Computed values

[PBEsol] NbTa₂ (#139), (100) facet, slab thickness = 6.6 Å: density of states within about 0.2 eV of the Fermi level = 1.304 states/eV per atom